Computed values

methylated amorphous SiO2 with 2.8 Si-CH3/nm² and 1.4 OH/nm² (model of SiOCH), reaction C-H* + RuO4 → C-(RuO4·H)* at a full inhibitor layer of butanoic acid (bound by nPrCOOH + OH* → C4H7O2* + H2O; 0.7 per nm²), 1.45 nm² supercell, gas pressure 10 Pa / transition-state theory on ωB97M-V//r2SCAN+rVV10 (remark: not checked against measurements; its electronic state is in doubt; one patch of a glass that a learned potential made; the slab may have a lower form; with estimated vibrations) / log10 of the rate constant from the adsorbed state in s⁻¹ at 250 °C: 0.4